Cd2HgSTe2 [No. 44], (010) face, 4.5 Å slab | GGA-PBEsol | surface energy γ 0.21 J m-2
LaAlH6 [No. 166], (11-20) face, 16.1 Å slab | GGA-PBEsol | surface energy γ 0.55 J m-2
TaWO4 [Cmmm], (010) surface, 7.1 Å film | GGA-PBE | work function Φ 5.19 eV
InAlO3 [No. 12], (100) face, 12.6 Å slab | PBE0@PBE | calculated band-gap energy 4.84 eV